Computed values

With PBEsol on HSE06 bands + spin-orbit coupling, we obtain for trigonal ordered Sc0.5Ga0.5N (space group P3m1, no. 156) ((0001) plane strained biaxially by -2%) an electron mobility (directional average, 300 K) of 733.0 cm2/V·s, a directionally averaged electron mobility in the plane of the applied strain at T = 300 K of 871.5 cm2/V·s, a μn (300 K, normal to strain plane) of 456.1 cm2/V·s, a 300 K hole mobility μp, avg. over crystal directions of 13.50 cm2/V·s, a μp (∥ strained plane, avg., 300 K) of 19.22 cm2/V·s and a hole mobility perpendicular to the strained plane at 300 K of 2.062 cm2/V·s.